{"formula": "tetragonal YAl3N4", "sg": "#121", "case": "in the YGa3N4 lattice", "xc": "HSE", "calculated band gap [eV]": 3.63}
{"formula": "BP", "sg": "P63/mmc", "xc": "HSE", "calculated band gap [eV]": 0.00, "measured": "BP (zinc blende, F-43m): band gap = 2.0 eV"}
{"formula": "orthorhombic ScMoN3", "sg": "#26", "xc": "HSE", "calculated band gap [eV]": 1.80}
{"formula": "orthorhombic Cs2HgClBr3", "sg": "#71", "case": "(100) plane strained biaxially by +0.5%", "xc": "TASK", "calculated band gap [eV]": 2.13}
{"formula": "MoSi2-type Au2Al", "sg": "I4/mmm", "case": "+1% biaxial strain in the (110) plane", "xc": "mBEEF", "calculated band gap [eV]": 0.00, "measured": "unstrained Au2Al (phase not stated): band gap = 0 eV (metallic, no gap)"}
{"formula": "tetragonal BeMgCd2Te4", "sg": "#111", "case": "+1.6% biaxial strain parallel to (001), zero out-of-plane strain", "xc": "LDA", "calculated band gap [eV]": 1.19}
{"formula": "tetragonal KAuC2", "sg": "#123", "xc": "evGW0@r²SCAN", "calculated band gap [eV]": 3.56}
{"formula": "monoclinic ZnPt2Si2", "sg": "#12", "xc": "LDA", "calculated band gap [eV]": 0.00}